compound, symmetry, case, observed, functional, calculated band gap [eV]
HfZrO4, Pmmn, -, -, PBEsol, 4.2
wurtzite aluminum arsenide (101̄0), -, film thickness 3.5 Å, bulk AlAs (F-43m): band gap 2.16 eV (approximate), HSE06@PBE, 3.3
NbTiGe₂ (100), Cmmm, film thickness 3.6 Å, -, PBEsol, 0.0
Ga₂Al₆P₇N, Cm, -, -, HSE06@PBE, 1.3
SnPbSi2Ge4, Pm, -, -, LDA, 0.0
HfTiO4, P21212, -, "HfTiO4 (orthorhombic, Pbcn): optical gap 3.42 eV (film, annealed, indirect allowed transition, XPS Hf:Ti 0.38:0.62, optical absorption)", PBEsol, 2.7
Ag₃NaF₄, Pm3̄m, -, -, PBE+D3(BJ), 0.0
NiZrHfP (010), P2₁/m, film thickness 3.6 Å, -, PBE, 0.0